{"compound": "H₅O₁₀P₃", "space_group": "No. 8", "system": "spin-unpolarized", "method": "r²SCAN+rVV10", "volume per atom [Å3/atom]": 10}
{"compound": "AuGaZr", "space_group": "No. 187", "method": "DFT-PBE", "formation enthalpy [eV atom⁻¹]": -0.6}
{"compound": "LiV5O8", "space_group": "Pmna", "method": "DFT-r2SCAN", "magnetic moment [Bohr magnetons per atom]": 0.0}
{"compound": "ZrCuSiAs-type AsLaOZn", "experimental value": "optical gap = 1.5 eV (direct allowed; weak absorption tail below 3 eV, assigned with bulk data and calculations, optical absorption)", "method": "DFT-HSE06", "calculated minimum direct band gap [eV]": 1.29}
{"compound": "Au₂CsRb", "space_group": "No. 15", "system": "compare: mixture", "method": "PBE against the same mixture", "PBE energy relative to the mixture of competing phases [meV atom⁻¹]": 27}
{"compound": "Nb₆OsPt", "space_group": "No. 200", "method": "DFT-r2SCAN", "formation enthalpy [eV atom⁻¹]": -0.4}
{"compound": "BaFPRh", "space_group": "No. 129", "method": "DFT-PBE", "calculated density [g cm⁻³]": 6.06, "formation energy ΔEcp relative to the most competing phases [meV atom⁻¹]": 25, "cohesive energy Ec [eV atom⁻¹]": 5.12, "D(EF) [per eV per atom]": 0.72}
{"compound": "Be₄O₅Sr", "space_group": "No. 5", "method": "r²SCANh", "volume per atom [Å3/atom]": 10}